Simulation summary

aluminum vanadium oxide Al2V4O9 [P-3c1, #165] by HSE06, on the structure from r2SCAN -> high-frequency dielectric constant (HSE06) 4.89